Formula; System; Theory; Remark; Absolute IR intensity A per cell (E-field perpendicular to the surface) [km/mol]
β-Si3N4(0001) covered with NH2 (6.0 nm⁻²) and NH (6.0 nm⁻²); band of the Si-N stretch of NH2 bonded to Si (2 modes per cell) at the reacting site before the step N-HfCl(NH2)2* + NH3 → N-Hf(NH2)3* + HCl (earlier: HfCl4 binds at N-H and loses Cl as HCl, then NH3 replaces the grafted group's Cl with NH2, releasing HCl (twice)), 1.5 nm² cell; r²SCAN+rVV10; "not checked against measurements; less sure, as it couples to atoms that were held"; 130